Compound, Symmetry, Case, Method, Total magnetic moment per atom [μB/atom]
Mn3Ge, "Pm-3m, no. 221", "(111) facet, slab thickness = 8.3 Å", DFT-PBEsol, 1.39
IrCoAl2, "P4/mmm, no. 123", "(110) facet, slab thickness = 4.1 Å", DFT-PBEsol, 0.23
ReAg2Cl6, "R-3, no. 148", -, vdW-DF-C09, 0.33
L12 PtNi3, Pm-3m, "(111) surface, 6.2 Å film", DFT-PBEsol, 0.62
lacunar spinel Mo4GaS8, "F-43m, no. 216", "(001) facet, slab thickness = 4.9 Å", DFT-PBE, 0.07
Fe2NiNO, "I4mm, no. 107", "(110) facet, slab thickness = 7.9 Å", DFT-PBE, 1.47
FeMoSi2, -, "(001) film, about 9 Å thick (on the ordered crystal's own axes), with Ta for the outermost Mo", DFT-r2SCAN, 0.57
ZrWC2, -, "(11-20) slab, film thickness ~9 Å, plane indexed on the ordered lattice, V replacing the outermost W atoms", DFT-PBEsol, 0.07